* MeOH adsorbed on fluorinated hexagonal La2O3(0001), with 15.0 F per nm², coverage 0.83 per nm², intact: r2SCAN+rVV10 (remark: one of several forms of this termination; the surface is metastable, as it has a lower form; a bond of the surface opens) min. d(O–La), adsorbate O to surface La 2.67 angstrom, shortest O-H···F hydrogen bond length, from adsorbate H to acceptor F 1.71 angstrom, largest change in oxygen-hydrogen bond length on adsorption 0.028 angstrom, largest change in carbon-oxygen bond length on adsorption 0.026 angstrom, largest change in carbon-hydrogen bond length on adsorption -0.005 angstrom